Computed values

BaAg<sub>2</sub>SiTe<sub>2</sub>Se<sub>2</sub> (C2) by r2SCAN+rVV10 shifted to the HSE06 gap => computed absorption onset relative to the band gap 1.19 eV, optical absorption edge at 10 μm⁻¹ (direct transitions only) 2.82 eV, optical absorption coefficient for vertical transitions at a wavelength of 589 nm 1.3 per μm, theoretical maximum power conversion efficiency of a 0.5 μm thick solar cell from direct absorption 10.6 %
Cs<sub>2</sub>RbOCl (Cmcm) by r2SCAN+rVV10 shifted to the HSE06 gap => real part of the refractive index for E ∥ a at 589 nm 1.82, refractive index along the b axis at 589 nm 1.81, RI at 589 nm (along c) 1.75
ordered Rb<sub>0.5</sub>Na<sub>1.5</sub>AgSb (Pm) by r2SCAN+rVV10 => volume 29 Å^3/atom
Ca<sub>2</sub>NiCuAs<sub>2</sub> (P-6m2) by DFT-r2SCAN => volume 20 Å^3/atom
Na2HgOCl2 (Cmcm) by r2SCAN+rVV10 => E<sub>form</sub> -1.5 eV/atom
Mg<sub>2</sub>Ni<sub>4</sub>Ga<sub>3</sub> (Cmce) by DFT-r2SCAN => perceptual lightness L* 80, a* value 1, yellowness (b*) 7, CIELAB chroma C* 7
Ce2NdY3N6 (C2/m) by DFT-r2SCAN => E<sub>form</sub> -1.8 eV/atom
RbPbClF<sub>2</sub> (Cmcm) by r2SCAN shifted to the HSE06 gap + spin-orbit coupling => optical absorption edge at 1 μm⁻¹ (direct transitions only) 5.11 eV, computed absorption onset relative to the band gap 0.07 eV, optical absorption edge at 10 μm⁻¹ (direct transitions only) 5.30 eV, optical absorption coefficient for vertical transitions at a wavelength of 589 nm 0.00 per μm, theoretical maximum power conversion efficiency of a 0.5 μm thick solar cell from direct absorption 0.0 %
TiVO<sub>3</sub> (R-3) by r2SCAN+U => effective mass of conduction electrons within the a–b plane 6.7 m₀, effective electron mass in the c direction 8.4 m₀
MgIrGa4 (C2/m) by DFT-r2SCAN => E<sub>form</sub> -0.3 eV/atom
ScPt<sub>3</sub>Zn<sub>2</sub> (P4/mmm) by DFT-r2SCAN => Sc 3d PDOS per atom integrated over occupied states 1.9, E<sub>F</sub>-referenced center of mass of the occupied Sc 3d partial DOS -2.96 eV, Pt 5d PDOS per atom integrated over occupied states 9.2, E<sub>F</sub>-referenced center of mass of the occupied Pt 5d partial DOS -3.71 eV, Zn 3d PDOS per atom integrated over occupied states 10, E<sub>F</sub>-referenced center of mass of the occupied Zn 3d partial DOS -7.55 eV
BaTi3Bi4 (Fmmm) by r2SCAN+rVV10 => mean Bader atomic volume of barium 28.1 Å^3, mean Bader atomic volume of titanium 13.3 Å^3, mean Bader atomic volume of bismuth 35.1 Å^3
K2BiF8 (C2/m) by r2SCAN shifted to the HSE06 gap => refractive index along the b axis at 589 nm 1.42, RI at 589 nm (47° from the c axis) 1.44, refractive index at 589 nm for light polarized at 32° to a 1.59
Hf3Rh4Si4 (Immm) by DFT-r2SCAN => interband contribution to ε<sub>2</sub> at 0.5 eV 37, interband contribution to ε<sub>2</sub> at 0.75 eV 22, interband contribution to ε<sub>2</sub> at 1 eV 15, interband contribution to ε<sub>2</sub> at 1.25 eV 22, interband contribution to ε<sub>2</sub> at 1.5 eV 23, interband contribution to ε<sub>2</sub> at 2 eV 21
ScZr<sub>5</sub>N<sub>6</sub> (C2/m) by DFT-r2SCAN => abs. cross section per particle volume (small sphere in water, 400–700 nm) 63 μm²/μm³, abs. cross section per particle volume (small sphere in water, 700–1350 nm) 0.89 μm²/μm³
BaPb<sub>2</sub>BrF<sub>5</sub> (P4/nmm) by DFT-r2SCAN => unsigned quadrupole coupling constant (QCC) of Br 16.8 MHz, highest pure quadrupole resonance frequency of bromine 8.38 MHz